Calculated properties

Compound; Symmetry; System; experiment; Functional; Remark; Result
B₃GaAlSb₅; R3m; -; -; PBEsol; -; ΔHf 0.35 eV atom⁻¹
dhcp Cu; -; -; Cu (Fm-3m): bulk modulus = 137 GPa (300 K); PET-OMAD-S (machine-learned potential); -; bulk modulus B0 152 GPa
BiSbGeO₅; Cm; uniaxial strain ∥ [001]: +2.4%, transverse dimensions constant; -; r2SCAN+SOC; -; "total energy per atom referenced to zero strain 3.229 meV/atom; longitudinal stress in uniaxial tension (+) or compression (−) 2.900 GPa"
MgCd3S2Se2; R3m; +1% biaxial strain in the (0001) plane; -; HSE06; -; "unit-cell parameter a 3.938 Å; c 37.94 Å; density ρ 5.706 g cm⁻³; mean nearest-neighbor separation 2.747 Å; shortest S–neighbor distance in the first coordination shell 2.672 Å; maximum first-shell S–neighbour separation r_max 2.769 Å"
PdPtTi₂; Cmmm; -; -; PET-MAD-S 1.6 (machine-learned potential); -; frequency of the lowest Γ-point optical mode (negative values denote imaginary frequencies) 103.1 cm⁻¹
Cu₃Au₂; I4/mmm; pressure: 6 GPa; -; OFR2; -; mean atomic volume 13.2 Å^3/atom
Au₂KCs₃As₂; Pm; -; -; PBEsol; -; ΔHf -0.48 eV atom⁻¹
Cd₅S₄Se; Cm; +4.5% [010] uniaxial strain; -; r2SCAN; -; theoretical Eg 1.30 eV
Zn4SeSPo2; I-4; +3% uniaxial strain along [110], other dimensions held; -; HSE06; -; theoretical smallest direct gap 1.095 eV
MoAuZn; P4mm; -; -; HSE06; -; "C33 202.4 GPa; C44 65.88 GPa; Voigt-Reuss-Hill Poisson ratio ν_VRH 0.359; longitudinal acoustic velocity (polycrystalline average) 4.266 km/s; polycrystalline transverse sound velocity 2.002 km/s; Debye temperature from elastic constants 268.7 K"
InSc2Zr; P4/mmm; -; -; PET-MAD-S 1.6 (machine-learned potential); -; mean atomic volume 23.1 Å^3/atom
Y2PdSn; Amm2; -; -; MACE-MPA-0 (machine-learned potential); -; frequency of the lowest Γ-point optical mode (negative values denote imaginary frequencies) 71.13 cm⁻¹
trigonal Se; P3121; +1% uniaxial strain along [0001]; "unstrained Se (grey hexagonal, P3121): a = 4.366, c = 4.959 Å; unstrained Se (grey, P3121): density = 4.82 g/cm³ (293 K)"; r2SCAN+D3(BJ); -; "unit-cell parameter a 4.295 Å; c 5.071 Å; density ρ 4.856 g cm⁻³; mean nearest-neighbor separation 2.388 Å; shortest Se–neighbor distance in the first coordination shell 2.388 Å; maximum first-shell Se–neighbour separation r_max 2.388 Å"
Ag₃Cu₂; C2/m; -; -; SOGGA; -; mean atomic volume 14.4 Å^3/atom
InV₃C₂; P6₃/mmc; -; -; r2SCAN; -; electron-phonon resistivity at 300 K 30.1 uOhm cm
Hf2Ti2CN; Pm; -; -; HSE06; doubtful: it includes the strain energy of another functional's geometry; ΔHf -1.01 eV atom⁻¹